Computed values

With r²SCAN+rVV10, we obtain for the reaction SiH4(g) → SiH3* + H* (dissociative adsorption; SiH3 goes to the Al atom and H to the N atom) at two top atoms that face each other across a trough (bare Al and bare N) on bare AlN(10$\bar{1}$0) surface (1.23 nm² slab cell) a transition-state interatomic distance of the Si–Al bond made in the reaction of 2.84 Å, a transition-state interatomic distance of the H–N bond made in the reaction of 1.59 Å, a TS bond length of the Si–H bond that is cleaved of 1.71 Å and a lower bound on the TS imaginary frequency of 1023 cm⁻¹.